Simulation summary

Q: What does HISS give for Sc<sub>3</sub>MnIn<sub>2</sub> (P4/mmm)?
A: The computed band gap E<sub>g</sub> is 0.0 eV.

Task: estimate the PET-MAD-S 1.6 (machine-learned potential) result for GaIn<sub>4</sub>P<sub>2</sub>As<sub>3</sub> (Imm2).
Answer: elastic-constant Debye temperature T<sub>D</sub> 269.5 K

Task: estimate the PBEsol result for Cs2ZnPo2 (P-1).
Answer: V/N 49 A^3/atom

Q: What does HSE06 give for Sn<sub>2</sub>PbSi<sub>5</sub> (P-42m)?
A: The V/N is 26 A^3/atom.

Task: estimate the PBEsol result for GaAlWO6 (P-31c) (on the lattice of InAlWO6).
Answer: lowest q = 0 optical phonon frequency ν<sub>opt</sub> (minus sign if imaginary) -74.87 cm⁻¹, mean high-frequency relative permittivity 5.465, static refractive index n(0) averaged over directions 2.338 and Δn (n<sub>e</sub> − n<sub>o</sub>) -0.132

Q: What does r2SCAN give for Cs<sub>2</sub>SCl<sub>4</sub>Br<sub>2</sub> (I4/mmm)?
A: The ε(0) is 7.

Task: estimate the HISS+SOC result for Ba2RhPd (R3m) (+2.25% uniaxial strain along [1-100], other dimensions held).
Answer: computed band gap E<sub>g</sub> 0.0 eV

Task: estimate the PBEsol result for RbCu3O2 (P-3m1).
Answer: V/N 19 A^3/atom

Q: What does r2SCAN+D3(BJ)-ATM give for Ba<sub>2</sub>AlTaO<sub>6</sub> (Fm-3m) (pressure: 4 GPa)?
A: The computed band gap E<sub>g</sub> is 4.2 eV.

Q: What does PET-MAD-S 1.6+D3(BJ) (machine-learned potential) give for MgBe2F6 (P-31m) (remark: without LO-TO splitting)?
A: The highest optical phonon frequency at Γ is 633 cm⁻¹.

Task: estimate the MACE-MPA-0 (machine-learned potential) result for In3Ga5P2As6 (R3m).
Answer: lowest q = 0 optical phonon frequency ν<sub>opt</sub> (minus sign if imaginary) 24.85 cm⁻¹

Task: estimate the r2SCAN result for Au<sub>3</sub>Zn (P4/mmm).
Answer: a-axis length 3.031 Å, lattice parameter c 7.213 Å, calculated density 16.45 g cm⁻³ and average nearest-neighbor distance 2.748 Å

Task: estimate the HSE06 result for KIrS<sub>2</sub> (R3m) (uniaxial strain ε = +3% along [0001]).
Answer: lowest q = 0 optical phonon frequency ν<sub>opt</sub> (minus sign if imaginary) 93.14 cm⁻¹

Task: estimate the BLYP result for ordered ZrIn<sub>0.5</sub>Al<sub>0.5</sub> (P4/mmm).
Answer: V/N 22 A^3/atom

Q: What does rev-vdW-DF2 give for AsSeCl (R3m)?
A: The bulk elastic modulus is 30 GPa.

Task: estimate the PBEsol result for SrTa2O6 (P4/mmm).
Answer: lowest q = 0 optical phonon frequency ν<sub>opt</sub> (minus sign if imaginary) 67.87 cm⁻¹, direction-averaged lattice contribution to the thermal conductivity at 300 K 7.597 W m⁻¹ K⁻¹, κ<sub>L</sub> (⊥ c, 300 K) 8.770 W m⁻¹ K⁻¹, lattice contribution to the c-axis thermal conductivity at 300 K 5.250 W m⁻¹ K⁻¹ and orientation-averaged phonon thermal conductivity at 300 K for isotopically pure material 7.603 W m⁻¹ K⁻¹

Task: estimate the optPBE-vdW result for AuIn<sub>2</sub>Pd<sub>2</sub>Sb (R-3m).
Answer: electronic density of states near the Fermi level (within about 0.2 eV) 0.535 states/eV per atom

Q: What does PBEsol give for CaSrSTe (R3m)?
A: The ε(0) is 12.

Q: What does HSE06 give for In<sub>2</sub>S<sub>2</sub>Te (Cc)?
A: The polycrystalline shear modulus in the Voigt-Reuss-Hill approximation is 11.39 GPa, the VRH Young's modulus is 28.40 GPa, the highest phonon frequency at q = 0 for the cell used in the calculation is 353.0 cm⁻¹, the Hill-averaged Poisson ratio is 0.247, the polycrystalline longitudinal sound velocity is 2.764 km s⁻¹ and the shear sound speed (polycrystalline) is 1.603 km s⁻¹.

Q: What does rVV10 give for CsK3Cl4 (Cmmm) (+4.5% biaxial strain in the (010) plane)?
A: The computed lowest direct band-gap energy E<sub>dir</sub> is 4.255 eV.

Q: What does MACE-MPA-0 (machine-learned potential) give for Hf2Pb (Cmcm)?
A: The V/N is 23 A^3/atom.

Q: What does HSE06 give for TaPd (P4/nmm) (uniaxial strain ε = -0.8% along [100])?
A: The electronic density of states near the Fermi level (within about 0.2 eV) is 0.362 states/eV per atom, the mean Fermi velocity ⟨v<sub>F</sub>⟩ is 6.039 10⁵ m/s, the energy relative to the unstrained structure is 0.511 meV/atom and the uniaxial stress (tension positive) is -1.301 GPa.

Q: What does r2SCAN give for In2AlGaSbAs3 (Cm)?
A: The formation enthalpy is -0.4 eV per atom.

Task: estimate the PET-OMAD-S (machine-learned potential) result for Al5As2Sb3 (R3m).
Answer: lowest q = 0 optical phonon frequency ν<sub>opt</sub> (minus sign if imaginary) 38.68 cm⁻¹, direction-averaged lattice contribution to the thermal conductivity at 300 K 26.47 W m⁻¹ K⁻¹, κ<sub>L</sub> (⊥ c, 300 K) 29.53 W m⁻¹ K⁻¹ and orientation-averaged phonon thermal conductivity at 300 K for isotopically pure material 26.79 W m⁻¹ K⁻¹